Compound	System	Method	Hirshfeld partial charge on zirconium [e]	net charge on each Cp ligand from Hirshfeld population analysis [e]	q_Hirshfeld(CH₃) [e]	net Hirshfeld spin population at the Zr site	Hirshfeld spin population on each cyclopentadienyl ligand	Hirshfeld spin population of the methyl group
gaseous ZrCp2Me	name: bis(cyclopentadienyl)(methyl)zirconium	ωB97X-D3(BJ)	0.39	-0.06	-0.27	0.77	0.11	0.02